DFT results

Al1 Ni1 Ti2 (I4/mmm) was studied in MEAM (force field), where its cell volume per atom equals 14.5 Å³ per atom. Within HSE06+D3, Ba3 O4 Pb1 (Amm2) is found to have an avg. distance from Ba to its 4 NNs of 2.722 Å. Within r²SCAN, the (0001) surface of Ag3Al4 (R-3m) (15.2 Å film) is found to have a WF of 4.65 eV. Neutral antisite Y on the Cr sublattice in Cr1 Mn1 Si2 Y1 (I-4m2) (25-atom cell) was studied in PBEsol+DMFT, where its largest persistent d-electron local moment in the paramagnet equals 2.586 μB and its largest instantaneous d-electron local moment equals 3.011 μB. Within PBEsol, Ag substituting for Mg (site 3 of 3) in Mg3Cd3S5Se (Pm) (1 in 6) is found to have a substitutional energy of 3.61 eV. Cd1 In4 P4 Se1 (R3m) was studied in PBEsol, where its cell volume per atom equals 25.9 Å³ per atom. Within PBEsol, Br2 Cs1 F2 Rb1 (I4mm) is found to have a cell volume per atom of 28.2 Å³ per atom. Within PET-OMat-S+D3(BJ) (machine-learned potential), Al3 As5 B2(100) (Imm2) (7.4 Å film) is found to have a γ_surf of 0.97 J/m^2. Neutral antisite C on the Si sublattice (site 2 of 6) in C1 Si6 Sn1 (P3m1) (32-atom cell) was studied in HSE06 (remark: doubtful), where its density of states within about 0.4 eV of the Fermi energy equals 0.121 states/eV per atom. Within r²SCAN, a neutral As vacancy in CuAu-ordered GaAs0.5Sb0.5 (P-4m2) (32-atom cell) is found to have an average outward breathing displacement of the defect's nearest neighbours of -0.198 Å and a largest atomic shift in the host crystal of 0.240 Å. Nb6C3N (R3) was studied in vdW-DF-cx, where its density of states within about 0.4 eV of the Fermi energy equals 0.448 states/eV per atom. Within HSE06, a (010)-cut slab of Co1 Ir1 (about 8 Å thick ({0001} on the underlying hexagonal axes), with Pt for the outermost Co) is found to have a net magnetization of 0.76 μB per atom.